DFT results

With PBE0-D3(BJ) on r2SCAN+rVV10 geometries, we obtain for the reaction Si-C + HF → Si-F + H-C of one molecule with one Si-C bond in SiBCN (amorphous, 8 at% H, model formula Si$_{28}$B$_{24}$N$_{54}$C$_{8}$H$_{10}$) (one bond chosen as representative, 1.96 Å long, coordination 3 N + 1 C at the attacked Si and 1 B + 3 Si at the leaving C, angles to the bond at that C 80°, 108°, 134°) (remark: the glass is a bond-switching model; this glass's gap and easiest reactions may be those of defects) a computed Γ-point band gap of the cell before the molecule is introduced of 4.09 eV.
Calculations on the reaction B-O + H2O → B-OH + H-O of one molecule with one B-O bond in borophosphosilicate glass with three B and two P to 14 Si (modelled as Si28B6P4O75) (at one 1.36 Å bond picked for a low transition state, with the attacked B bonded to 3 O, and the leaving O to 1 B and 1 Si at an angle of 160° to the bond) with PBE0-D3(BJ) on r2SCAN+rVV10 geometries (remark: the glass is a bond-switching model) yield a computed Γ-point band gap of the cell before the molecule is introduced of 7.63 eV, a computed HOMO–LUMO gap of the reactant-complex cell at Γ of 7.58 eV, a computed transition-state band gap at Γ of 7.60 eV and a computed product-state energy gap of the cell at the Gamma point of 7.86 eV.
With PBE0-D3(BJ) on r2SCAN+rVV10 geometries, we obtain for the reaction Si-C + H2O → Si-OH + H-C of one molecule with one Si-C bond in hydrogenated amorphous silicon carbonitride (SiCN:H) with 21% H (modelled as Si46N32C26H28) (at one 1.92 Å bond picked for a low transition state, with the attacked Si bonded to 2 N and 2 C, and the leaving C to 1 H and 3 Si at angles of 84°, 111° and 113° to the bond) (remark: the glass is a bond-switching model; this glass's gap and easiest reactions may be those of defects; the highest of 2 saddles; a higher saddle may lie on the way) a computed transition-state band gap at Γ of 2.81 eV.
With PBE0-D3(BJ) on r2SCAN+rVV10 geometries, we obtain for the reaction Si-O + HF → Si-F + H-O of one molecule with one Si-O bond in bridged organosilica glass (SiCOH) with 25% CH$_{2}$ and 75% O bridges (simulated as Si$_{32}$C$_{16}$O$_{48}$H$_{32}$) (attack on Si bonded to 3 O and 1 C, cleaving one 1.63 Å bond to O that bridges 2 Si at 138°, site chosen for low TS energy) (remark: the glass is a bond-switching model; the highest of 2 saddles) a computed transition-state band gap at Γ of 7.16 eV.